Calculated properties

Task: estimate the transition-state theory on optB88-vdW//r2SCAN+rVV10 result for the reaction [C4H9O3P]H* + Hf(NMe2)4 → [C4H9O3P]Hf(NMe2)3* + HNMe2 (Hf(NMe2)4 = tetrakis(dimethylamido)hafnium) at a full inhibitor layer of butylphosphonic acid (bound by BuPO3H2 + OH* → PC4H10O3* + H2O; 5.6 per nm²), less one molecule per cell, on Cu2O(100) with 5.6 bridging OH per nm² (a model of copper's native oxide) (1.43 nm² cell, gas at 10 Pa) (remark: not checked against measurements; a higher saddle may lie on the way; a surface atom is drawn up, over an unknown barrier; from a constrained structure, not a true saddle; includes a rearrangement of the surface; its electronic state is in doubt; other bonds change too; the reference layer relaxed to a lower form; the top may be a constrained point on the way into the layer; with estimated vibrations).
Answer: log10 of the reverse rate constant in s⁻¹ (250 °C) -8.2

Task: estimate the LAK on r2SCAN geometries result for an O atom (neighbours Zn at 1.90 Å (which has 4 O), Zn at 1.98 Å (3 O), Zn at 2.01 Å (4 O), In at 2.36 Å (6 O); 3.77 Å from the defect) at an O vacancy holding one H (charge 0; as H on metal; the missing O was bonded to 1 In and 3 Zn; nearest metals Zn at 2.0 Å, Zn at 2.2 Å, Zn at 2.3 Å, In at 2.4 Å and Zn at 2.7 Å) in amorphous ternary oxide containing indium and zinc in a mole ratio of 1 to 2 (remark: a learned potential made the glass; it may ionize in a larger cell; this form is never the stable one in HSE06).
Answer: net s spin on the atom (in its PAW sphere) 0.006 electrons and net p spin on the atom (in its PAW sphere) 0.067 electrons

Task: estimate the r2SCAN + T-matrix and Boltzmann transport result for an oxygen interstitial defect in wurtzite GaN [P63mc, No. 186] (neutral, 1e20 defects/cm³) (remark: this method missed its lab check; rough, as an atom is too loosely held to be harmonic).
Answer: lattice thermal conductivity at 300 K (perpendicular to c) 102 W/(m K) and lattice thermal conductivity at 300 K (along c) 90.6 W/(m K)

Task: estimate the r2SCAN result for H trapped at a vacancy of Si in IrSi [Pnma] (H next to 2 Ir).
Answer: vibrational energy ħω of H in the fixed host (lowest of three modes) 76 meV, vibrational energy ħω of H in the fixed host (middle of three modes) 129 meV and vibrational energy ħω of H in the fixed host (highest of three modes) 186 meV

Task: estimate the r2SCAN result for F trapped at a vacancy of Ir in IrO2 [P42/mnm, No. 136] (F next to 2 Ir and 1 O, host O displaced off the lattice sites) (remark: rough, from a coarse k-mesh).
Answer: relaxation volume 1.3 Å³

Q: What does ωB97M(2)//PBE0-D3(BJ) give for the gas-phase reaction Te(NEt2)2 + H2O → Te(NEt2)(OH) + HNEt2 (remark: not checked against measurements)?
A: The reaction enthalpy at 298 K is 1.1 kJ/mol.

Task: estimate the ωB97M-V//ωB97X-D3(BJ) result for gaseous Rh(EtCp)(C2H4)2 (name: (ethylcyclopentadienyl)bis(ethylene)rhodium).
Answer: change in the cation's energy on relaxing from the neutral's geometry -0.57 eV

Task: estimate the r2SCAN result for wurtzite-structure AlN with 33.3% of its cation sites occupied by Sc ((0001) film at +2% biaxial strain, one quasi-random Al32Sc16N48 cell) (remark: not checked against measurements).
Answer: longitudinal sound speed along c at open circuit 8.53 km/s

Q: What does r2SCAN+rVV10 give for monoclinic (P21/c) Hf0.5Zr0.5O2 with La on 3.12% of the cation sites, Y on 3.12% of the cation sites and compensating vacancies on 1.56% of the O sites (stress-free, one quasi-random Hf15Zr15LaYO63 cell) (remark: not checked against measurements)?
A: The shortest edge of the pseudocubic cell is 5.130 Å, the middle edge of the pseudocubic cell is 5.230 Å and the longest edge of the pseudocubic cell is 5.295 Å.

Task: estimate the r2SCAN+rVV10 result for an AbA BcB CaC AbA homostructure of 4 WSe2 monolayers (sites lettered from the bottom, anions in capitals, doped by two symmetric gates, carriers at 300 K, atoms held fixed) (remark: not checked against measurements).
Answer: share of the carriers on layer 1 from the bottom with 3×10¹³ holes per cm² 0.15, share of the carriers on layer 2 from the bottom with 3×10¹³ holes per cm² 0.27, share of the carriers on layer 3 from the bottom with 3×10¹³ holes per cm² 0.32, share of the carriers on layer 4 from the bottom with 3×10¹³ holes per cm² 0.26, share of the carriers on layer 1 from the bottom with 1×10¹³ holes per cm² 0.07 and share of the carriers on layer 2 from the bottom with 1×10¹³ holes per cm² 0.29

Q: What does HSE06 give for a substitutional niobium impurity at the magnesium site in rock salt MgO (neutral, 3 unpaired electrons)?
A: The distance from Nb to O (the 6 nearest O) is 2.20 Å and the stretching force constant between Nb and O (the 6 nearest O) is 7.7 eV/Å².

Task: estimate the rev-vdW-DF2 result for an ordered monolayer of the sulfonic acid C8H18O3S (R-SO3H → RSO3* + ½ H2, R = octyl) on adsorbate-free Co(0001) surface (4.76 molecules per nm², 1 per cell) (remark: this kind of calculation missed its lab check).
Answer: monolayer thickness (from the uncoated surface's top atom to the molecules', not counting H) 11.5 Å

Task: estimate the PBEsol on HSE06 geometries result for the complex formed by an oxygen interstitial defect and a vacancy on the silicon sublattice in 4H-SiC (4H polytype, charge +1, spin 1/2, on the hexagonal site of Si, about Cs symmetry, nucleus: Si with 4 C at 1.84 to 1.89 Å, 1.84 Å from the atom with the most spin, mean of 3 alike) (remark: a lower, rearranged state exists).
Answer: net spin on the atom (in its Voronoi cell) 0.014 electrons

Task: estimate the HSE06-D3(BJ)//r2SCAN+rVV10 result for the reaction Hf* + 4 F* + 4 Hacac(g) → Hf vacancy + Hf(acac)4(g) + 4 HF(g) at a top Hf atom (originally bonded to 5 F and 1 O) on a-HfO2 with 6.7 F/nm² (1.19 nm² cell) (remark: r2SCAN+rVV10 missed its lab check on which materials etch; one patch of a glass that a learned potential made; the surface is metastable, as it has a lower form).
Answer: overall reaction energy per atom removed 4.04 eV

Q: What does optB88-vdW//rev-vdW-DF2 give for the reaction Ru(chd)(CO)3* → Ru(cyclo[CH2CHCHCHCHCH])(CO)3* + H* on Ru(10-11) (chd: 1,3-cyclohexadiene) (remark: the same calculation in rev-vdW-DF2 missed its lab check)?
A: The activation barrier from the adsorbed reactant is 0.37 eV and the energy of the transition state relative to the gas-phase reactant is -3.81 eV.

Q: What does HSE06 ΔSCF on r2SCAN+rVV10 geometries give for a C atom (in C8H10O2Ru; bonded to 3 C and Ru; one of 2 alike) of the adsorbed product of the step Ru(dmbd)(CO)3 → Ru(dmbd)(CO)2* + CO (dmbd = 2,3-dimethylbutadiene) on β-Si3N4(0001) (6.0 NH2/nm², 6.0 NH/nm²) (coverage 0.67 per nm²) (remark: its lab check passed, but had no case like this; the product may have lower forms)?
A: The core-level C 1s binding energy (from the vacuum level of the adsorbate-free surface, calibrated to one measured line) is 289.02 eV.

Task: estimate the CCSD(T)//ωB97X-D3(BJ) result for the gas-phase dissociative ionization e⁻ + AlMe(CF3) → AlMe⁺ + CF3 + 2 e⁻ (remark: not checked against measurements).
Answer: thermochemical threshold energy at 0 K 9.68 eV

Task: estimate the CCSD(T)//ωB97X-D3(BJ) result for dissociative ionization of gaseous MoCl2(OH) by electron impact to give MoCl2 + OH⁺ + 2 e⁻ (remark: not checked against measurements).
Answer: thermochemical threshold energy at 0 K 17.23 eV

Q: What does r2SCAN give for an In atom (bonded to 6 O; 2.78 Å from the defect) at an O vacancy holding one H (charge +1; as H on metal; the missing O was bonded to 4 In; nearest metals In at 2.1 Å, In at 2.2 Å, In at 2.8 Å, Zn at 3.2 Å and In at 3.2 Å) in amorphous In-Zn oxide (In:Zn = 1:1) (remark: such values missed their lab check, which had only other elements; a learned potential made the glass; includes a lasting rearrangement of the glass)?
A: The quadrupole coupling C_Q of ¹¹⁵In is -254 MHz and the field-gradient asymmetry η is 0.31.

Q: What does LC-ωPBE-D3(BJ)/SMD//B3LYP-D4 give for Ge–H bond scission by HF2⁻(aq) in the SiGe model cluster GeH(SiH3)F–H (3 further explicit waters, etchant at 1 mol/L, associative path) (remark: this method missed its lab check; ωB97M-V's barriers for Ge and SiGe are far above those from measured etch rates)?
A: The Gibbs energy barrier at 25 °C (largest rise from the reactants or any minimum reached first) is 126.5 kJ/mol and the log10 of the Eyring rate per bond in s⁻¹ (25 °C, 1 mol/L of etchant) is -9.4.

Task: estimate the PBEsol result for Mg at the Cu(111)/TaN(0001) coincidence interface with Ta-terminated WC-type TaN (one solute atom per 0.66 nm², matched at 4:3 surface cells, rotated by 30°, TaN strained by -0.6% and -0.6%) (remark: not checked against measurements; an idealized interface, with no sites tried inside the TaN).
Answer: segregation energy from a substitutional site in bulk Cu (negative if bound) (most stable site) -0.03 eV

Q: What does r2SCAN on r2SCAN+rVV10 geometries give for a surface Ru atom (bonded to 6 Al and 4 Ru, and to 2 C of the adsorbate; 0.1 Å above the adsorbate-free surface's top heavy atom; one of 2 alike) beside intact adsorbed benzotriazole on bare RuAl(110) (coverage 1.00 per nm²)?
A: The Bader charge of Ru (ground state) is -1.45 e, the Bader charge of Ru (with the core hole, counting its charge) is -1.36 e and the range of the initial-state Ru 3d5/2 shifts over the like atoms (highest less lowest) is 0.06 eV.

Q: What does rev-vdW-DF2 give for TiI4 adsorbed on Si/Ti-terminated Ti5Si3(0001) (remark: this method missed its lab check; the program warned about an electronic state; some starts fell apart, so it may be short-lived)?
A: The adsorption energy (negative if bound) is -3.63 eV and the formation energy (against Ti(s), HI(g) and H2(g)) is -8.12 eV.

Task: estimate the r2SCAN result for an In atom (bonded to 6 O; 3.88 Å from the defect) at an O vacancy (charge 0; the missing O was bonded to 2 In and 1 Ga; nearest metals Ga at 1.5 Å, In at 1.8 Å, In at 2.4 Å, Zn at 3.2 Å and Zn at 3.2 Å) in InGaZnO4 (amorphous, quench rate = 3 K/ps) (remark: not checked against measurements; a learned potential made the glass; with the core hole its sign may differ).
Answer: initial-state In 1s binding-energy shift (relative to its element's mean in the defect-free film) 0.20 eV and initial-state In 1s binding-energy shift (relative to the same atom without the defect) 0.26 eV